Simulation summary

formula & space group & case & theory & result \\
\hline
BiVS$_4$ & No. 187 & uniaxially strained by -1.2% along [1-100] & PBE+D3(BJ) & average Poisson strain 0.546 % \\
InGaAlAs$_3$ & No. 156 & - & rSCAN & atomic volume 24.6 Å3/atom \\
tantalum disulfide & - & 2D sheet & PBE & electron work function 5.92 eV \\
MoSnS$_4$ & No. 65 & at the lattice parameters of VSnS$_4$ & r2SCAN & net magnetization 0.28 μ_B/atom \\